Calculated properties

Task: estimate the PBEsol result for Heusler Pd2SnTb(110) surface (4.7 Å film) (remark: doubtful).
Answer: mean density of states in a window of roughly ±0.2 eV centred on EF 2.376 states/eV per atom

Task: estimate the PBEsol result for orthorhombic GeNi3(100) surface (Pmmn) (8.1 Å film).
Answer: surface energy γ 1.84 J/m2